HgAsP in R3m, no. 160 | optB88-vdW | D(E) averaged from about 0.2 eV below to about 0.2 eV above EF: 0.036 states/eV per atom
As in P-3m1 | PBEsol+D3(BJ) | D(E) averaged from about 0.2 eV below to about 0.2 eV above EF: 0.147 states/eV per atom
Ta4CoSi in P4/mcc, (101) surface, 3.9 Å film | hybrid DFT (HSE06) | D(E) averaged from about 0.2 eV below to about 0.2 eV above EF: 0.674 states/eV per atom
Zr4Co in Ibam | DFT (PBEsol) | D(E) averaged from about 0.2 eV below to about 0.2 eV above EF: 1.416 states/eV per atom | G_VRH: 18.85 GPa | polycrystalline Young's modulus (Hill): 53.34 GPa | Poisson's ratio νH in the Hill approximation: 0.415 | polycrystalline longitudinal sound velocity: 4.268 km s⁻¹ | shear sound speed (polycrystalline): 1.628 km s⁻¹